crystal & system & theory & remark & result \\
\hline
bilayer of GaSe-type GaInTe2 (Te-Ga-In-Te from the bottom) in AbbA CbbC stacking & anion positions in capital letters, lowest atomic plane first & r²SCAN+rVV10 & not checked against measurements & total energy relative to AbbA BaaB stacking 1.18 meV per unit cell; potential step (top vacuum minus bottom vacuum) -253.7 mV; transferred electron density Δn (bottom layer → top layer) 0.23 ×10¹² cm⁻² \\
bilayer of GaSe-type In2SSe (S-In-In-Se from the bottom) on InSe with its upper layer shifted 1/6 of the cell's long diagonal from AbbA AccA stacking & sites lettered from the bottom, anions in capitals, strained to a common lattice, AbbA BaaB is at 1/3 & r²SCAN+rVV10 & not checked against measurements & total energy relative to AbbA BaaB stacking 56.42 meV per unit cell; d_int (distance between the layers' facing atomic planes) 3.500 Å; potential step (top vacuum minus bottom vacuum) 167.9 mV \\
bilayer of GaSe-type Ga2SSe (Se-Ga-Ga-S from the bottom) on GaSe midway between AbbA BaaB and AbbA CbbC stacking & stacking order: bottom → top, anions: uppercase, in-plane lattices: strained to match & rev-vdW-DF2 & not checked against measurements; sensitive to the choice of valence shells & total energy relative to AbbA BaaB stacking 13.04 meV per unit cell; d_int (distance between the layers' facing atomic planes) 3.344 Å \\
bilayer of GaSe-type In2SeTe (Se-In-In-Te from the bottom) on GaSe-type In2SeTe (Te-In-In-Se from the bottom) in AbbA AccA stacking & anion positions in capital letters, lowest atomic plane first & HSE06-D3(BJ) on r²SCAN+rVV10 geometries & not checked against measurements; sensitive to the layer spacing, which this method didn't relax & total energy relative to AbbA BaaB stacking 152.99 meV per unit cell \\
bilayer of GaSe-type GaInS2 (S-In-Ga-S from the bottom) on GaSe in AbbA CbbC stacking & stacking order: bottom → top, anions: uppercase, in-plane lattices: strained to match & rev-vdW-DF2 & not checked against measurements; sensitive to the choice of valence shells & total energy relative to AbbA BaaB stacking -1.06 meV per unit cell; d_int (distance between the layers' facing atomic planes) 3.074 Å \\
bilayer of GaSe-type GaInS2 (S-Ga-In-S from the bottom) in AbbA AccA stacking & anion positions in capital letters, lowest atomic plane first & r²SCAN+rVV10 & not checked against measurements & total energy relative to AbbA BaaB stacking 71.80 meV per unit cell; d_int (distance between the layers' facing atomic planes) 3.771 Å; potential step (top vacuum minus bottom vacuum) -763.4 mV \\